DFT (r2SCAN) predicts that an O atom (bonded to 2 Ga and 1 Zn at 1.83 to 1.94 Å) in amorphous In-Ga-Zn oxide (In:Ga:Zn = 2:3:1) (defect-free, quenched sample 6) (remark: such values missed their lab check; a learned potential made the glass) has an oxygen-17 quadrupolar coupling C_Q of 5.46 MHz and a quadrupolar asymmetry parameter η_Q of 0.74. rev-vdW-DF2 predicts that the band of the O-H stretch of hydrogen-bonded OH bonded to two Hf (the lower in wavenumber of 2 such; one mode per cell) at the reacting site after the step O-H* + SiCl4 → O-SiCl3* + HCl on hydroxylated m-HfO₂(1̄11) surface (OH coverage: 2.3 nm⁻² terminal, 2.3 nm⁻² bridging) (in-plane cell area of 1.3 nm²) (remark: the product may have lower forms) has an average length of the stretching bonds of 1.005 angstrom. DFT (r2SCAN) gives carbon diffusion along the Σ=5 (001) twist boundary of face-centred cubic Ir (remark: this method missed its lab check) an interstitial C migration energy along [310] of 1.23 eV and an interstitial C migration energy along [1̄30] of 1.23 eV. r²SCAN+rVV10//rev-vdW-DF2 gives the reaction SiH3Br* → SiH2Br* + H* on Sc/Si-terminated ScSi(010) (axes c < a < b) (remark: not checked against measurements; a bond is so stretched that an adsorbate may be little more than its pieces) a reaction energy with each species adsorbed separately of -0.68 eV. RPBE//rev-vdW-DF2 predicts that SiH₃CH₃ on Si-terminated Mo₃Si(110) with a preadsorbed CO density of 3.0 × 10¹⁴ cm⁻² (in-plane cell area 1.35 nm²) (remark: the same calculation in rev-vdW-DF2 missed its lab check on clean surfaces) has an adsorption energy E_ads (negative = bound) of -0.70 eV and a change in adsorbate binding energy from the clean surface (positive = weakened, negative = strengthened) of 0.05 eV. r²SCAN on r²SCAN+rVV10 geometries predicts that a Ti atom (in Cl3Ti; bonded to 3 Cl, and to O of the surface) of the adsorbed product of the step O-H* + TiCl4 → O-TiCl3* + HCl on dimerized Ge(100) (2×1) fully covered by OH/H pairs, one per dimer, with the OH groups in line along one side of the row (surface concentration Γ = 0.78 nm⁻²) (remark: the product may have lower forms; less sure, as electrons probably drifted into a level that the hole pulls down) has a Ti Bader charge (core-hole state, incl. hole charge) of 1.79 e and an adsorbate's uptake of Bader electrons in response to core ionisation (overstates the charge transfer) of 0.72. DFT (LDA) gives Pca2₁ Hf₀.₇₅Zr₀.₂₅O₂ with 3.12% Ti on the cation sites (σ = 0, Hf₂₃Zr₈TiO₆₄ SQS (one configuration), monodomain, direction 1 = longest axis, direction 3 = +P defined from the fluorite structure) (remark: not checked against measurements) a piezoelectric charge coefficient (d33) of -2.7 pm/V, a piezoelectric charge coefficient (d31) of -1.7 pm/V, a piezoelectric charge coefficient (d32) of -2.1 pm/V, a piezoelectric charge coefficient (d15) of -2.2 pm/V, a piezoelectric charge coefficient (d24) of 8.2 pm/V and an effective piezoelectric coefficient d33,f of a clamped film along c of -4.00 pm/V. DD-PBE0 on HSE06 geometries predicts that substitutional Ga on the Al site complexed with a N self-interstitial in aluminum nitride (AlN) (charge +1, spin 1, about Cs symmetry, nucleus: Al with 4 N at 1.84 to 1.88 Å, 2.62 Å from the atom with the most spin, mean of 2 alike) (remark: the isotropic part lacks core polarization) has an isotropic ²⁷Al HFCC of 22.9 MHz and a ²⁷Al anisotropic hyperfine constant b (A∥ = a + 2b) of 4.50 MHz. RPBE ΔSCF on r²SCAN+rVV10 geometries gives a surface Ta atom (bonded to H and 10 Ta; level with the adsorbate-free surface's top heavy atom; one of 3 alike) beside reacted GeH4 (split into GeH (on Ta) and 3 × H (on Ta)) on pristine Ta(110) (surface concentration Γ = 0.81 nm⁻²) (remark: its lab check passed, but had no case like this; other products may be lower) a Ta 4f7/2 binding energy (referenced to the Fermi level, calibrated to one measured line) of 21.86 eV and a Ta 4f7/2 chemical shift referenced to the substrate's own Ta 4f7/2 line of 0.29 eV. DFT (r2SCAN) predicts that a Zn atom (bonded to 4 O; 3.59 Å from the defect) at interstitial H (charge -1; as a hydroxyl; nearest metals In at 2.4 Å, Ga at 2.5 Å, In at 2.5 Å, In at 2.6 Å and Zn at 2.7 Å) in amorphous In-Ga-Zn-O (In:Ga:Zn = 4:1:1) (remark: not checked against measurements; a learned potential made the glass; it may ionize in a larger cell; metals trap two of the electrons, and in HSE06 such forms are almost never as stable as charge +1; includes a lasting rearrangement of the glass; without the cell's charged background, about 0.2 eV higher per unit of positive charge; with the core hole its sign may differ) has an initial-state ΔBE(Zn 1s) vs. the Zn mean in the defect-free film of -0.10 eV and a Zn 1s binding energy shift without final-state effects, relative to the same atom in the absence of the defect of 0.00 eV. DFT (PBEsol) gives diffusion of the Cd_Zn-V_Zn complex in zinc oxide (ZnO) (path: the lowest for long-range travel, charge -2) (remark: a rival form or path lies close; not checked against measurements) an activation volume for migration (positive when the barrier increases with pressure) of -0.3 Å^3, a ∂E_m/∂ε_biax in the (001) plane, tensile strain positive of 5 meV/%, a minimum strain derivative of the migration barrier over orientations, uniaxial stress along [100] (tensile strain positive) of -9 meV/% and a max. dE_m/dε over orientations (uniaxial stress ∥ [100], tensile ε > 0) of 7 meV/%. DFT (r2SCAN) predicts that substitutional Zr on the W site in tungsten mononitride (WN) [No. 221] (Δμ_i ≤ 0 and vacancy E_f ≥ 0 as the only bounds on the rich limits, no limits from other compounds) (remark: not checked against measurements) has a defect formation energy of dissolved Zr, W-rich chemical potentials, bulk Zr reference of -0.87 eV and a defect formation energy of dissolved Zr, N-rich chemical potentials, bulk Zr reference of -1.83 eV.